Computed values

Q: What does r2SCAN+rVV10 give for KBF4 (potassium tetrafluoroborate) (space group I4_1/a)?
A: The calculated E_g is 9.05 eV.

Q: What does r2SCAN+rVV10 give for Li3 Sb4 Y3 (space group I-43d)?
A: The mean atomic volume is 22.8 Å³ per atom.

Q: What does HSE06 give for RbBO2 (rubidium metaborate) (space group Cmc2_1)?
A: The calculated E_g is 5.75 eV.

Task: estimate the derived from G0W0 with the Bethe-Salpeter equation (from r2SCAN) result for Br1 H2 Mg1 P1 (space group I2_12_12_1).
Answer: calculated absolute deviation of the optical gap from 4.4 eV 0.25 eV

Q: What does r²SCAN give for Ag1 Pd2 Sn6 (space group Immm)?
A: The compression modulus is 79 GPa.

Q: What does PBE give for titanium silicon carbide MAX phase?
A: The formation energy is -0.84 eV/atom.

Q: What does r²SCAN give for Ta2CH2 (space group P-3m1)?
A: The shear modulus of elasticity is 100 GPa and the modulus of elasticity in tension is 262 GPa.

Q: What does r²SCAN give for K2PdCl4 (potassium tetrachloropalladate(II)) (space group P4/mmm)?
A: The magnetic moment is 0.00 Bohr magnetons per atom.

Task: estimate the r²SCAN result for Al4 La1 Mo2 (space group I4/mmm).
Answer: density 5.76 g cm⁻³, signed distance to the hull of all other phases (positive above) 90 meV atom⁻¹, atomisation energy per atom 4.55 eV/atom and DOS at E_F 0.55 per eV per atom

Q: What does HSE06 give for Cs1 Cu1 Se3 Zr1 (space group Cmcm)?
A: The formation energy is -1.32 eV/atom.

Q: What does PBE give for Co1 Fe5 P2 (space group C2)?
A: The maximum local magnetic moment is 2.26 μ_B, the magnetization is 1.38 T, the magnitude of the spin polarization at the Fermi level is 38 % and the ferromagnetic stabilization energy relative to the lowest competing magnetic order is 68 meV per magnetic atom.

Task: estimate the PBE result for LiHfPtAl (space group F-43m).
Answer: mean atomic volume 15.8 Å³ per atom